Computed values

SrCu3Si (space group P4/nmm) / DFT (r2SCAN) / worst-axis ρ<sub>0λ</sub> 13.9 ×10⁻¹⁶ Ω m²
Y<sub>3</sub>Cu<sub>6</sub>Sn<sub>5</sub> (space group Immm) / DFT (r2SCAN) / mean atomic volume 19.3 Å³/atom